First-principles data

## LiSrSb2 (lithium strontium antimonide) (space group P4/nmm, #129)
r2SCAN+rVV10 results
calculated density: 4.92 g cm⁻³
energy relative to the most stable decomposition products: 98 meV per atom
cohesive energy (E_coh): 3.06 eV per atom
electronic density of states at the Fermi level N(EF): 0.50 per eV per atom

## CsGaS2-mC16 (space group C2/c, #15)
hybrid DFT (HSE06) results
computed band-gap energy: 4.30 eV

## Sc5TeSe5 (space group C2/m), (010) surface
DFT (r2SCAN) results
surface energy: 0.37 J/m²

## Ca2Si5N8 (space group Cc, #9)
hybrid DFT (HSE06) results
lattice contribution to the a-axis thermal conductivity at room temperature (HSE06 + BTE): 6.77 W/(m·K)
κph,b (300 K, HSE06 BTE): 4.40 W/(m·K)
phonon thermal conductivity along c at room temperature from Boltzmann transport calculations with the HSE06 hybrid functional: 7.15 W/(m·K)
phonon mean free path at 50% cumulative lattice thermal conductivity at room temperature (BTE, HSE06): 63.2 nm
κL,avg (300 K, isotopically pure, BTE, HSE06): 6.10 W/(m·K)
four-phonon scattering fraction for heat-carrying phonons at room temperature (BTE, HSE06): 9.8 %

## Mg4VO5 (magnesium vanadium oxide) (space group C2/m, #12)
HSE06, on the structure from r2SCAN+U results
electronic dielectric constant: 3.37

## W3MnB4 (tungsten manganese boride) (space group Pmm2, #25)
DFT (r2SCAN) results
shear modulus: 207 GPa
modulus of elasticity in tension: 511 GPa

## Y3Rh4Hg (space group R-3m), (10-10) surface
DFT (r2SCAN) results
surface energy: 1.51 J/m²

## TiNbB2 (titanium niobium boride) (space group Amm2, #38)
DFT (r2SCAN) results
formation energy from the elements: -0.89 eV per atom

## AgMg2GaTe4 (space group I-42m)
hybrid DFT (HSE06) results
smallest vertical energy difference, up to 5 eV, between the electron band and the next band near the conduction band edge in HSE06: 0.82 eV

## Fe3GaSn2 (space group P6/mmm)
DFT (r2SCAN) results
r²SCAN fraction of the positive part of CTE(300 K) compensated by modes with γi < 0: 0.00 %
αV/3 at room temperature (r2SCAN, full QHA): 13.0 ×10⁻⁶ K⁻¹
Young's modulus times the square of the r2SCAN mean linear thermal expansion coefficient at room temperature: 23.1 J/(m³ K²)

## AgZn2InS4 (silver zinc indium sulfide) (space group I-42m, #121)
ensemble Monte Carlo (on r2SCAN's valleys corrected by HSE06) results
electron velocity roll-off from the peak field Ep to 2E_p: 33 %
maximum electron drift velocity: 1.90 10⁷ cm/s
E-field to attain 90% of max. electron velocity: 43 kV/cm
longitudinal electron mobility (∥ E, Monte Carlo): 640 cm² V⁻¹ s⁻¹
electron peak-velocity field: 57 kV/cm
mean electron energy ⟨E⟩ (F = 100 kV/cm): 0.831 eV

## Ba3O2 (space group I41md), (110) surface
r2SCAN+rVV10 results
surface energy: 0.34 J/m²

## Cu2CdSnSeS3 (space group Cm, #8)
DFT (r2SCAN) results
formation energy from the elements: -0.51 eV per atom

## strontium metatantalate (SrTa2O6) (space group Pbcn, #60), (010) slab
DFT (r2SCAN) results
valence band maximum below the vacuum level: 7.29 eV

## CaMo2O4 (calcium molybdenum oxide) (space group Fd-3m, #227)
r2SCAN+U results
maximum magnetic moment on an individual atom: 1.77 μB
μ_0M_s: 0.00 T
ferromagnetic stabilization energy relative to the lowest competing magnetic order: -81 meV per magnetic atom

## Ho6WO12 (space group R-3)
hybrid DFT (HSE06) results
remark: 4f levels left out
computed minimum direct energy gap: 4.55 eV
computed Eg^SOC: 4.37 eV

## HfTa3Ga2 intermetallic (space group Fmm2, #42)
r2SCAN, from the optical spectrum results
Drude plasma frequency: 3.67 eV

## Tl3GeTe3 (space group P-1, #2)
hybrid DFT (HSE06) results
computed band-gap energy: 1.02 eV

## NaTbSe2 (sodium terbium selenide) (space group R-3m, #166)
PBEsol, with the gap widened to HSE06's results
remark: 4f levels left out
high-frequency dielectric constant with the band gap corrected to the HSE06 value: 5.5
static permittivity εs (HSE06-corrected band gap): 16.1

## MnFe4 intermetallic (space group Fmmm, #69)
DFT (r2SCAN) results
calculated density: 7.66 g cm⁻³
energy relative to the most stable decomposition products: 88 meV per atom
cohesive energy (E_coh): 4.29 eV per atom
electronic density of states at the Fermi level N(EF): 0.77 per eV per atom

## Pd5Te2 (palladium telluride) (space group C2/c, #15), (100) slab
DFT (r2SCAN) results
surface energy: 0.36 J/m²

## LuZnSn intermetallic (space group P63/mmc, #194)
linear response in r2SCAN results
electron-phonon coupling constant λ: 0.134

## Ti2ReHg (space group Fm-3m), (110) surface
r2SCAN+rVV10 results
surface energy: 2.16 J/m²

## TiV3 intermetallic (space group Fm-3m, #225), (210) slab
DFT (r2SCAN) results
surface energy: 2.25 J/m²

## Tl2HgSiSe4 (space group I-42m)
r2SCANh results
electronic dielectric constant: 7.85
min ω_opt(Γ): 20 cm^-1
highest Γ-point phonon frequency including LO–TO splitting: 425 cm^-1

## Bi2CuFeO6 (bismuth copper iron oxide) (space group R3, #146)
r2SCAN+U results
min ω_opt(Γ): 81 cm^-1

## BaSr3Zr4O12 (space group Pm), (101) surface
DFT (r2SCAN) results
surface energy: 1.20 J/m²

## Ba2MnTeO6 (space group Fm-3m)
Boltzmann equation in r2SCAN+U results
proportion of κ_lat due to intermode phonon tunnelling at room temperature (Boltzmann transport, r²SCAN+U): 3.35 %
mean relative phonon linewidth at room temperature (BTE, r2SCAN+U): 1.50 %

## ZrMoN2 (space group P63/mmc), temperature: 300, grain: 20
r2SCAN+rVV10 results
remark: without scattering by electrons; metallic, and in good metals electrons carry most of the heat; the lattice part leaves out scattering by electrons, so may be too high
lattice thermal conductivity along the most conductive direction at room temperature (BTE, r2SCAN): 33.00 W/(m·K)
lattice contribution to the thermal conductivity at room temperature (directional average, single isotope per element, r2SCAN + BTE): 33.06 W/(m·K)
lattice thermal conductivity along the a axis at room temperature from the Boltzmann transport equation with r2SCAN: 33.00 W/(m·K)
BTE-calculated b-direction phonon thermal conductivity κph at room temperature in r2SCAN: 33.00 W/(m·K)
c-axis lattice thermal conductivity at room temperature from the Boltzmann transport equation with r2SCAN: 13.41 W/(m·K)

## ZnBeTe2 (zinc beryllium telluride) (space group I-42d, #122), temperature: 300, grain: 20
r2SCAN+rVV10 results
c-axis lattice thermal conductivity at room temperature from the Boltzmann transport equation with r2SCAN: 15.88 W/(m·K)

## ZnNiFe4O8 (zinc nickel iron oxide) (space group F-43m, #216)
r2SCAN+U results
magnetic moment: 1.29 μB per atom
measured: Zn0.5Ni0.5Fe2O4 (alloy, spinel, Fd-3m): saturation moment per atom = 0.714 μB (low temperature)

## RbK2TbV2O8 (space group P-3m1, #164)
r2SCAN+rVV10 results
remark: 4f levels left out
computed band-gap energy: 3.79 eV